Simulation summary

r2SCAN gives monoclinic Ga2SeSTe [Cc, monoclinic] a maximum phonon frequency at Γ (simulation cell) of 354.4 cm⁻¹ and an alloy formation enthalpy from the I41md parent compounds Ga$_{2}$Se$_{2}$Te and Ga$_{2}$S$_{2}$Te of 0.596 meV per atom.
PBEsol predicts that ordered Mg$_{0.5}$Hg$_{0.5}$Se$_{0.25}$S$_{0.75}$ [Pm] has a polycrystalline transverse sound velocity of 1.755 km s⁻¹ and a Debye temperature Θ$_{D}$ from the average sound velocity of 201.9 K.
r2SCAN predicts that Au$_{2}$AgZn [P4/mmm] has a computed band gap of 0.0 eV.
PET-OMat-S (machine-learned potential) gives NbOsSb [F$\bar{4}$3m] a G$_{H}$ of 66.66 GPa, an isotropic Young's modulus in the Voigt–Reuss–Hill (VRH) scheme of 177.3 GPa, an elastic constant C$_{11}$ of 262.2 GPa, an elastic constant C$_{12}$ of 129.9 GPa, an elastic constant C$_{44}$ of 67.01 GPa and a Voigt-Reuss-Hill Poisson ratio ν$_{VRH}$ of 0.330.